DFT results

Q: What does HSE06 on r²SCAN geometries give for Rh_i in amorphous SnO₂ (charge state +3, averaged over cells) (remark: not checked against measurements; a learned potential made the glass; charge or spin leaves the guest in some cells; an electronic state is unsure)?
A: The migration energy barrier to a distance of 10 Å, referenced to the lowest site is 4.21 eV.

Q: What does r²SCAN+rVV10 on r²SCAN geometries give for Ti_i in amorphous Si₃N₄ (charge state +1, averaged over cells) (remark: not checked against measurements; a learned potential made the glass; the guest binds to a flaw of the glass in some cells; a lower path may be missing)?
A: The migration energy barrier to a distance of 10 Å, referenced to the lowest site is 4.02 eV.

Q: What does DFT-r2SCAN give for a single Ge impurity in organosilicate low-k glass (SiCOH) with one methyl group for each three Si (charge state 0, averaged over cells) (remark: not checked against measurements; the glass is a bond-switching model)?
A: The migration energy barrier to a distance of 10 Å, referenced to the lowest site is 2.74 eV.

Q: What does r²SCAN+rVV10 on r²SCAN geometries give for an extra Mo atom in borophosphosilicate glass with three B and two P to 14 Si (charge 0, mean over cells) (remark: not checked against measurements; the glass is a bond-switching model; a lower path may be missing; an electronic state is unsure)?
A: The migration energy barrier to a distance of 10 Å, referenced to the lowest site is 4.25 eV.

Q: What does r²SCAN+rVV10 on r²SCAN geometries give for Rh_i in amorphous Na₂Si₂O₅ (charge state 0, averaged over cells) (remark: not checked against measurements; a learned potential made the glass)?
A: The migration energy barrier to a distance of 10 Å, referenced to the lowest site is 1.64 eV.

Task: estimate the r²SCAN+rVV10 on r²SCAN geometries result for an extra Ge atom in porous organosilicate glass (SiCOH) with two methyl groups to three Si (charge 0, mean over cells) (remark: not checked against measurements; the glass is a bond-switching model).
Answer: migration energy barrier to a distance of 10 Å, referenced to the lowest site 2.83 eV

Q: What does DD-PBE0 on r²SCAN geometries give for one Mn interstitial in organosilicate glass (SiCOH) with one CH3 per Si (charge state 0, averaged over cells) (remark: not checked against measurements; the glass is a bond-switching model; an electronic state is unsure)?
A: The migration energy barrier to a distance of 10 Å, referenced to the lowest site is 2.98 eV.

Q: What does DFT-r2SCAN give for Ni_i in amorphous La₂Si₂O₇ (charge state 0, averaged over cells) (remark: not checked against measurements; a learned potential made the glass)?
A: The migration energy barrier to a distance of 10 Å, referenced to the lowest site is 1.82 eV.

Q: What does PBEsol on r²SCAN geometries give for an added cobalt atom in amorphous SiO₂ of low density (charge state +1, averaged over cells) (remark: not checked against measurements; the glass is a bond-switching model)?
A: The migration energy barrier to a distance of 10 Å, referenced to the lowest site is 0.67 eV.

Q: What does DD-PBE0 on r²SCAN geometries give for Y_i in amorphous La₂O₃ (charge state +3, averaged over cells) (remark: not checked against measurements; a learned potential made the glass; a saddle is unconfirmed; the glass settles at the lowest site, which raises the barrier; a lower path may be missing)?
A: The migration energy barrier to a distance of 10 Å, referenced to the lowest site is 5.85 eV.

Q: What does PBEsol on r²SCAN geometries give for an extra Tl atom in porous organosilicate glass (SiCOH) with two methyl groups to three Si (charge +1, mean over cells) (remark: not checked against measurements; the glass is a bond-switching model; a saddle is unconfirmed)?
A: The migration energy barrier to a distance of 10 Å, referenced to the lowest site is 0.42 eV.

Q: What does PBEsol on r²SCAN geometries give for an extra Sr atom in amorphous Si2N2O (charge 0, mean over cells) (remark: not checked against measurements; a learned potential made the glass; the guest binds to a flaw of the glass in some cells; a lower path may be missing; the glass settles at the lowest site, which raises the barrier)?
A: The migration energy barrier to a distance of 10 Å, referenced to the lowest site is 4.12 eV.